First-principles data

[r2SCAN+rVV10 with HSE06 band edges] R-3m TlBiS2(10-14) on Pm-3m RbAu(110): band offset VBM(TlBiS₂) − VBM(RbAu) = -0.553 eV, band offset CBM(TlBiS₂) − CBM(RbAu) = -0.337 eV
[r2SCAN+rVV10] tetragonal BaS₃(101)/orthorhombic Sr₂PdO₃(001): work of separation (WoS) = 0.585 J m⁻², closest atomic contact across the interface = 2.55 angstrom, interface dipole Δ = 0.762 eV
[r2SCAN with HSE06 band edges] AuMo gate on a-HfO₂ (remark: a learned potential made the glass; doubtful): hole injection barrier = 3.56 eV
[r2SCAN+rVV10] R-3m HgIn(01-12) on Fm-3m Au(111): work of separation (WoS) = 1.78 J m⁻², closest atomic contact across the interface = 2.84 angstrom, work function of HgIn minus that of Au = -1.29 eV
[r2SCAN+rVV10] cubic TiTc(111)/cubic Au(111), lattice match 2: work of separation (WoS) = 3.65 J m⁻², closest atomic contact across the interface = 2.64 angstrom, work function of TiTc minus that of Au = -1.47 eV
[r2SCAN with HSE06 band edges] W/AlGaAs₂(110) interface (remark: this method failed a lab check: a barrier's change between two contacts on one III–V crystal; this method failed a lab check: a barrier's change between two nitrides or other such compounds on Si or Ge): electron injection barrier = 0.694 eV, hole injection barrier = 1.04 eV
[r2SCAN+rVV10 with HSE06 band edges] cubic ScNi₂(111)/tetragonal SeO₂(100) interface (remark: this method failed a lab check: a barrier's change between two metals on one substrate): electron injection barrier = 2.75 eV, hole injection barrier = 2.27 eV
[r2SCAN+rVV10 with HSE06 band edges] cubic NdPdBi(110)/hexagonal BeO(11-20) junction (remark: 4f levels left out): band offset VBM(NdPdBi) − VBM(BeO) = 5.40 eV, band offset CBM(NdPdBi) − CBM(BeO) = -3.98 eV
[r2SCAN+rVV10 with HSE06 band edges] 1L-Sb₂Te₃/1L-GaTe: band offset CBM(Sb₂Te₃) − CBM(GaTe) = -0.888 eV
[r2SCAN+rVV10] tetragonal HfO₂(101)/orthorhombic BaPdS₂(110): work of separation (WoS) = 0.672 J m⁻², closest atomic contact across the interface = 2.56 angstrom, interface dipole Δ = 1.02 eV
[r²SCAN] Hf3GaC2 (P63/mmc): ΔE_f = -1.0 eV per atom
[HSE06+SOC] HgₓCd₁₋ₓSe (x = 0.3125)/Hg₀.₁₈₇₅Zn₀.₈₁₂₅Se₀.₀₆₂₅Te₀.₉₃₇₅ heterostructure, coherently strained to (110)-oriented CdSe₀.₇₅Te₀.₂₅: band offset CBM(Hg₀.₁₈₇₅Zn₀.₈₁₂₅Se₀.₀₆₂₅Te₀.₉₃₇₅) − CBM(Hg₀.₃₁₂₅Cd₀.₆₈₇₅Se) = 1.08 eV, band offset VBM(Hg₀.₃₁₂₅Cd₀.₆₈₇₅Se) − VBM(Hg₀.₁₈₇₅Zn₀.₈₁₂₅Se₀.₀₆₂₅Te₀.₉₃₇₅) = -0.540 eV, calculated band gap E_g of Hg₀.₃₁₂₅Cd₀.₆₈₇₅Se = 0.724 eV, calculated band gap E_g of Hg₀.₁₈₇₅Zn₀.₈₁₂₅Se₀.₀₆₂₅Te₀.₉₃₇₅ = 1.27 eV
[r²SCAN] C1 Ta1 V2 (No. 63): energy released on reaction with solid magnesium = 0.00 eV per Mg atom, relative mass increase Δm/m_0 for the first Mg uptake step = 0.0 %
[r2SCAN+rVV10] tetragonal Sr₂TiO₄(001)/tetragonal LaSF(001): work of separation (WoS) = 1.01 J m⁻², closest atomic contact across the interface = 2.77 angstrom, interface dipole Δ = -2.71 eV
[r2SCAN+rVV10] rhombohedral MgAl₂Se₄(0001)/rhombohedral RbTbS₂(10-14), lattice match 2: work of separation (WoS) = 0.235 J m⁻², closest atomic contact across the interface = 3.52 angstrom, interface dipole Δ = 0.105 eV
[r2SCAN+rVV10] cubic YMg(110)/cubic Cu(111), lattice match 2: work of separation (WoS) = 2.84 J m⁻², closest atomic contact across the interface = 2.51 angstrom, work function of YMg minus that of Cu = -1.18 eV
[HSE] β-distrontium silicate (No. 14): calculated energy band gap = 6.3 eV
[r²SCAN] Hf1 Re2 Ta1 (No. 225): ΔE_f = -0.4 eV per atom
[a dielectric-dependent hybrid+SOC] SrSnO₃/SrZrO₃ heterostructure, coherently strained to (001)-oriented SrZrO₃ (remark: this method failed a lab check: barrier for electrons): band offset CBM(SrZrO₃) − CBM(SrSnO₃) = 1.97 eV
[r2SCAN+rVV10 with HSE06 band edges] cubic CdS(110)/cubic BaS(100) junction: band offset VBM(CdS) − VBM(BaS) = 0.219 eV, band offset CBM(CdS) − CBM(BaS) = -0.736 eV
[r2SCAN+rVV10] tetragonal KAgO(101)/trigonal SiO₂(10-10): closest atomic contact across the interface = 1.57 angstrom
[r2SCAN+rVV10] cubic Sr₃SnO(100)/tetragonal MgGeAs₂(001), lattice match 2: closest atomic contact across the interface = 1.97 angstrom, interface dipole Δ = -1.80 eV
[r2SCAN+rVV10] hexagonal NiAs(10-10)/rhombohedral InF₃(0001) (remark: this method failed a lab check: work of separation): work of separation (WoS) = 0.112 J m⁻²
[r2SCAN+rVV10] Cmcm Ca3VN3(100) on P21/c TaON(100): work of separation (WoS) = 1.72 J m⁻², closest atomic contact across the interface = 2.02 angstrom, interface dipole Δ = -3.04 eV
[r2SCAN+rVV10 with HSE06 band edges] monolayer ZrS3 on TaSe2 (remark: this method failed a lab check: a barrier's change between two contacts, against spectra): electron injection barrier = 0.920 eV, hole injection barrier = 1.10 eV
[r2SCAN+rVV10] hexagonal NbN(10-11)/rhombohedral LaCuO₂(01-12): closest atomic contact across the interface = 2.03 angstrom, interface dipole Δ = 1.45 eV
[r2SCAN+rVV10 with HSE06 band edges] ZnPS3 on GeSe (remark: this method failed a lab check: barrier for holes): band offset VBM(GeSe) − VBM(ZnPS₃) = 1.78 eV
[r2SCAN+rVV10] cubic Ta(110)/monoclinic SrGa₄O₇(110), lattice match 2: closest atomic contact across the interface = 2.00 angstrom, interface dipole Δ = 1.87 eV
[HSE06 with spin-orbit coupling where it matters, over all directions] Cd1 I1 Te1 (No. 12): electron effective mass m* = 0.28 m₀
[r2SCAN+rVV10] cubic TiN(100)/InSe(0001) (P6₃/mmc): closest atomic contact across the interface = 3.01 angstrom, interface dipole Δ = -1.33 eV
[r2SCAN+rVV10] Fm-3m Rh(111) on C2/c Y2SiO5(11-1) (remark: this method failed a lab check: work of separation): work of separation (WoS) = 1.30 J m⁻²
[r2SCAN+rVV10 with HSE06 band edges] 1L-HfSSe/1L-PtSTe (remark: this method failed a lab check: barrier for holes): band offset VBM(PtSTe) − VBM(HfSSe) = 1.08 eV